| Formula | Symmetry | System | Theory | Remark | Result |
|---|---|---|---|---|---|
| electron-attachment-induced fragmentation of vapor-phase TiCl4(NH3) into TiCl3(NH3)⁻ and neutral Cl | - | - | ωB97M-V//ωB97X-D3(BJ) | not checked against measurements; far from the other functionals | 0 K thermochemical threshold energy 1.42 eV |
| α-SrSi2 | - | r2SCAN-relaxed structure | PBEsol + Boltzmann transport with a constant mean free path | not checked against measurements; it has a gap, or nearly one, in some functional, so may be no metal | Δρ⊥/ρ0 (orbital, averaged over three axes, Bλ = 100 T·nm) 5.5 %; Δρ⊥/ρ0 (orbital, averaged over three axes, Bλ = 1000 T·nm) 130 %; orbital Δρ∥/ρ0 averaged over three axes at Bℓ = 100 T·nm 2.3 %; orbital Δρ∥/ρ0 averaged over three axes at Bℓ = 1000 T·nm 27 % |
| a-SiO2 with a surface OH coverage of 4.1 per nm² | - | reaction C2H2N3* + H2O → triazole + OH* at a full inhibitor layer of 1,2,4-triazole (bound by triazole + OH* → C2H2N3* + H2O; 3.4 per nm²), A = 1.45 nm² per cell | r2SCAN+rVV10 | one patch of a glass that a learned potential made; the slab has a lower form | length of the new O-Si bond in the product 1.62 angstrom |
| low-density non-crystalline InGaZnO4 (mass density 4.75 g/cm³) | - | In atom (neighbours O at 2.08, 2.08, 2.13, 2.15 and 2.52 Å; nearest metal Ga at 3.14 Å; 2.33 Å from the defect) at an O vacancy (charge +1; the missing O was bonded to 2 In and 1 Ga; nearest metals Ga at 1.7 Å, In at 2.3 Å, In at 2.3 Å, Ga at 3.3 Å and Zn at 3.3 Å) | HSE06 on r2SCAN geometries | a learned potential made the glass; this form is never the stable one in HSE06 | Ns↑ − Ns↓ in the atom's PAW sphere 0.014 electrons; p component of the local spin magnetization in the PAW sphere 0.004 electrons; on-site d spin population (PAW sphere) 0.001 electrons |
| first intermediate in the aqueous cleavage of the Si-N bond of SiF-NH at a corner of the cage Si4(NH)6, whose other corners bear H (a cluster model of silicon nitride) by H3PO4 | - | 3 further explicit waters, etchant at 1 mol/L, associative path; at this point: adduct | ωB97M-V/SMD//B3LYP-D4 | - | Si–N(leaving group) Wiberg bond index 0.77; IAO charge on the central Si atom 1.80 e; intrinsic atomic orbital (IAO) charge of the departing nitrogen -1.20 e; Wiberg bond index (WBI) for the new Si-O bond 0.52 |
| wurtzite Al0.75Sc0.25N with Lu on 2.08% of the cation sites | - | stress-free, one quasi-random Al35Sc12LuN48 cell, uniform polarization reversal through the layered hexagonal structure | DFT (r2SCAN) | not checked against measurements | barrier height for polarization switching 128.0 meV per formula unit; energy difference between the reversed and initial states at fixed dopant positions 7.4 meV per formula unit; half of the polarisation reversal 2P_s along the c-axis 116.4 μC/cm2 |
| hexagonal BN | P63mc, #186 | slip along [0001] on the (10-10) plane, interplanar spacing 1.47 Å at the slip plane | LDA on r2SCAN geometries | not checked against measurements; the true top may lie between two points; the crystal came apart on this path, so it's no barrier to slip | γus (normal relaxation only) 8324 mJ/m² |
| B4 ZnO | - | complex of a Li dopant on a Zn site and a missing Zn atom (Li_Zn–v_Zn), charge -2, spin 1/2, about C1 symmetry, nucleus: Zn with 4 O at 1.93 to 1.99 Å, 3.48 Å from the atom with the most spin | hybrid DFT (HSE06) | the isotropic part lacks core polarization | ⁶⁷Zn A-tensor principal value closest to zero -1.20 MHz; middle ⁶⁷Zn A-tensor principal value (ordered by magnitude) -1.45 MHz; ⁶⁷Zn HFC tensor eigenvalue of greatest magnitude -1.50 MHz |
| gas-phase dissociation Ru(allyl)Cl(CO)2 → Ru(allyl)(CO)2 + Cl | - | - | PBE0-D3(BJ)//ωB97X-D3(BJ) | not checked against measurements | BDE at 0 K 3.03 eV |
| gas-phase dissociative ionization e⁻ + W(SiMe3)F5 → W(SiMe3)F4 + F⁺ + 2 e⁻ | - | - | PBE0-D3(BJ)//ωB97X-D3(BJ) | not checked against measurements | 0 K thermochemical threshold energy 21.64 eV |
| reaction Ir(EtCp)(cod)(g) + 15/2 N2H4(g) → Ir(s) + 15 HCN(g) + 18 H2(g) | - | cod: 1,5-cyclooctadiene | r2SCAN+rVV10//rev-vdW-DF2 | this method missed its lab check, putting depositions too far uphill | electronic contribution to the reaction energy 21.14 eV; Gibbs reaction energy at 200 °C, all gases at 1 bar each -0.48 eV; Gibbs reaction energy at 300 °C, all gases at 1 bar each -3.96 eV; Gibbs reaction energy at 400 °C, all gases at 1 bar each -7.49 eV |
| pristine TiN (100) facet | - | C atom (bonded to 3 H and N; one of 10 alike) of intact adsorbed Ta(NMe2)5, surface coverage 0.86 nm⁻² | r2SCAN ΔSCF on r2SCAN+rVV10 geometries | its lab check passed, but had no case like this; the hole is probably overscreened in this small cell | C 1s BE (vs. EF, one-point calibration to experiment) 286.17 eV |
| the aqueous cleavage of the Ge-H bond of GeH(GeH3)2-H (a cluster model of germanium) by HF | - | 3 further explicit waters, etchant at 1 mol/L, direct path with no adduct | DLPNO-CCSD(T)/CBS//B3LYP-D4 plus ωB97M-V/SMD solvation | this method missed its lab check | G(reactant complex) − G(separated reactants) at 25 °C 31.8 kJ mol⁻¹; Gibbs energy of activation Δ‡G from separated reactants (germanium–fluorine bond formation, germanium–hydrogen bond cleavage and 4 hydrogen transfers, T = 25 °C) 168.3 kJ mol⁻¹; relative free energy of the product complex (PC) at 25 °C, with the sum of the isolated reactants set to zero 21.7 kJ mol⁻¹ |
| an SnS-type monolayer of SnTe | - | at +2% strain along the armchair axis with the other axis held, relaxed from a polar start | DFT (LDA) | not checked against measurements | energy of the valence band top measured from the vacuum level above -4.174 eV; CB edge position vs. top vacuum level -3.701 eV |
| H at an interstitial site near the interface between (1-100)-oriented 4H-SiC and its SiO2 overlayer | - | z = 1.8 Å into a-SiO2 (z = 0 at interface 1), nearest bonded atoms 1 O at q = +1 and 1 O at q = -1 | hybrid DFT (HSE06) | one site in one model; shallow levels aren't counted; the H stays a proton, with its electrons on the stack's own atoms | stable charge state at the VBM of 4H-SiC 1 e; thermodynamically stable charge state with the Fermi level at the 4H-SiC CBM -1 e |
| bare RuAl(110) | - | surface Al atom (bonded to 6 Ru and 3 Al, and to Co of the adsorbate; level with the adsorbate-free surface's top heavy atom; one of 2 alike) beside intact adsorbed CoCp2, coverage 1.00 per nm² | RPBE ΔSCF on r2SCAN+rVV10 geometries | its lab check passed, but had no case like this; partly dissociated, with a bond stretched by over 18%; at best metastable, as a reacted form is lower | Al 2p3/2 core-level shift with respect to the substrate line 0.44 eV |
| hexagonal GaN | P63mc, #186 | 1/3[1-100](0001) slip, glide-set plane, 2% in-plane biaxial compression | HSE06 on r2SCAN geometries | not checked against measurements | γus (normal relaxation only) 2153 mJ/m²; γ-surface energy at the full slip vector, atoms relaxed only perpendicular to the slip plane 60.5 mJ/m² |
| gaseous LaBr | - | name: lanthanum monobromide | PBE0-D3(BJ)//ωB97X-D3(BJ) | not checked against measurements | negative-ion vertical detachment energy 1.02 eV |
| the aqueous equilibrium [Ce(H3SiO4)(H2O)7]²⁺ ⇌ [Ce(H3SiO4)(OH)(H2O)6]⁺ + H⁺ | - | ligand, in any protonation state: silicate | ωB97M-V/C-PCM//B3LYP-D4 with no outer waters and a literature proton hydration energy | the same calculation in ωB97M-V/SMD missed its lab check | acid dissociation exponent at 25 °C 6.4 |
| bcc Mo(110) / 4 atomic planes of bcc Ta(110) / fcc Cu(111) junction | - | bottom-to-top order, 7:7:9 commensurate interface supercell (surface cells per layer), max. strain 3.9%, layer-to-layer twist of close-packed rows 0°, then 6° | LAK + Landauer transport | the same calculation in r2SCAN missed its lab check on sharp joins of pure metals; an idealized interface | resistance–area product (RA) 2.18 fΩ m²; mean reflection coefficient for electrons arriving from the bottom Mo layer 70.5 %; mean reflection coefficient for electrons arriving from the top Cu layer 70.9 %; area-normalized Landauer conductance 0.3243 ×10¹⁵ S/m² |
| the reaction AlH2I* → AlHI* + H* on Mo(110) | - | - | RPBE//rev-vdW-DF2 | this method puts whole depositions too far uphill; a bond is so stretched that an adsorbate may be little more than its pieces; an adsorbate has partly split | reaction energy at infinite separation of the adsorbed species 0.04 eV |
| Al-doped Σ3 (112)[1-10] symmetric tilt grain boundary of fcc Cu | - | areal solute density 1/0.63 nm⁻² | DFT (r2SCAN) | this method missed its lab check | min E_seg vs. substitutional solute in bulk Cu (E_seg < 0: segregation favored) -0.09 eV |
| F-43m SiGe host with bismuth incorporated at 0.926% of the germanium lattice positions (2.2×10²⁰ cm⁻³) | - | ordered alloy, neutral dopants in a periodic supercell, undoped r2SCAN lattice parameters, without SOC | LAK on r2SCAN geometries | not checked against measurements | rigid-band Fermi level above the CBM of the pristine host at the same electron density 0.103 eV; g(EF) of the undoped host in the rigid-band model at equal electron concentration 3.3e+21 per eV per cm³ |
| monoclinic HfZrO4 | Pc, #7 | Fe dopant on a Hf site (Fe_Hf), polar orthorhombic phase, Hf and Zr in alternate (001) planes, charge 0, spin 3, about C1 symmetry, nucleus: O with 1 Hf at 2.04 Å, 1 Fe at 2.07 Å and 1 Zr at 2.15 Å, 2.07 Å from the atom with the most spin | hybrid DFT (HSE06) | a lower, rearranged state exists | integrated p spin density inside the atomic PAW sphere 0.140 electrons |
| Ru on Ti's site in amorphous TiN | - | mean over sites | PBEsol on r2SCAN geometries | not checked against measurements; a learned potential made the glass; some hops don't start from their lowest state; the electronic state varies in some hops; sites were chosen for an easy hop of the host's atom | ΔE‡ for the hop into a neighboring Ti vacancy 1.30 eV |
| a-La2Si2O7 | - | reaction La-O + H2O → La-OH + H-O of one molecule with one La-O bond, for one 2.75 Å bond chosen for a low-energy transition state, attacked La bonded to 8 O, leaving O bonded to 1 Si and 2 La at 92° and 98° to that bond | r2SCAN on r2SCAN+rVV10 geometries | not checked against measurements; a learned potential made the glass; other bonds change too; the search is unsure in glasses with a metal | energy of the molecular precursor state relative to the gas-phase molecule plus the empty glass -0.67 eV |
| non-crystalline In–Ga–Zn oxide with [In]:[Ga]:[Zn] = 4:2:3 | - | O atom (bonded to 2 In and 1 Zn; to 1 In and 2 Zn without the defect; 2.29 Å from the defect) at an O vacancy holding one H (charge +1; as H on metal; the missing O was bonded to 3 In and 1 Zn; nearest metals In at 1.9 Å, Zn at 2.0 Å, In at 2.5 Å, In at 3.1 Å and Zn at 3.5 Å) | DFT (r2SCAN) | such values missed their lab check; a learned potential made the glass | ¹⁷O quadrupole coupling constant (C_Q) 4.83 MHz; asymmetry parameter η of the electric field gradient tensor 0.56 |
| gas-phase reaction AlH(CH3)F → Al(CH2)F + H2 | - | - | transition-state theory on PBE0-D3(BJ) with Lindemann falloff | the same calculation in ωB97M-V missed its lab check on main-group rates; the saddle lies below the separated products | log10 k(T, p) in s⁻¹ for T = 300 °C, p = 100 Pa, bath gas N2 -15.3 |
| bare (0001) face of cobalt | - | reaction [C4H9S]* + Hf(NMe2)4 → NMe2* + [C4H9S]Hf(NMe2)3 (Hf(NMe2)4 = tetrakis(dimethylamido)hafnium) at a full inhibitor layer of butanethiol (bound by BuSH → C4H9S* + ½ H2; 6.1 per nm²), less one molecule per cell,, A = 1.47 nm², P = 10 Pa | transition-state theory on optB88-vdW//r2SCAN+rVV10 | not checked against measurements; an inhibitor lifts off the surface, over an unknown barrier; from a constrained structure, not a true saddle; with estimated vibrations | log10 of the surface reaction rate constant relative to the adsorbed state, k in s⁻¹, T = 250 °C -28.4 |
| gas-phase dissociation InHMe⁻ → InH + CH3⁻ | - | - | ωB97M-V//ωB97X-D3(BJ) | not checked against measurements | dissociation energy at 0 K 2.36 eV |
| bond scission of adsorbed SiF2(CH3)2 that gives SiF(CH3)2* and F* on ruthenium (0001) | - | - | r2SCAN+rVV10//rev-vdW-DF2 | the same calculation in rev-vdW-DF2 missed its lab check; DFT didn't follow the whole path | reaction barrier measured from the adsorbed reactant 0.72 eV; ETS relative to the gas-phase reactant 0.15 eV |
| a shorted capacitor of polar (Pca21) Hf0.5Zr0.5O2 (001) between Ti-ended TiN(111) electrodes | - | 8 cation planes thick, ordered alloy, at -1% biaxial strain, rock-salt TiN strained to fit the film, abrupt single-domain model, polarization counted from cubic fluorite, planes counted from the interface that the polarization points away from | r2SCAN+rVV10 | not checked against measurements | average cation charge from Bader analysis in cation layer 1 2.22 e; average cation charge from Bader analysis in cation layer 2 2.66 e; average cation charge from Bader analysis in cation layer 3 2.67 e; average cation charge from Bader analysis in cation layer 4 2.67 e; average cation charge from Bader analysis in cation layer 5 2.67 e; average cation charge from Bader analysis in cation layer 6 2.67 e |